At₂Ca₇H₁₂ [P6̄] by r²SCAN shifted to the HSE06 gap+SOC => refractive index at 589 nm (across c) 2.26, refractive index at 589 nm (along c) 2.21
PbSbSe2F [P4/nmm] by r²SCAN+rVV10 shifted to the HSE06 gap => refractive index at 589 nm (across c) 2.30, refractive index at 589 nm (along c) 3.17